We ran r²SCAN on Fe4Pd15Sb (P4/mmm) and found that its electrons per atom (filled shells, Sb 5p) is 3.1 and its band centre from the Fermi level (filled shells, Sb 5p) is -4.92 eV.
When PbCrPuO6 (P-31c) is calculated with r2SCAN+U, the electrons per atom (filled shells, Pu 6d) is 1.6, the band centre from the valence band top (filled shells, Pu 6d) is -4.43 eV, the electrons per atom (filled shells, Pu 5f) is 4.7, the band centre from the valence band top (filled shells, Pu 5f) is -2.70 eV, the electrons per atom (filled shells, O 2p) is 4.6 and the band centre from the valence band top (filled shells, O 2p) is -3.27 eV.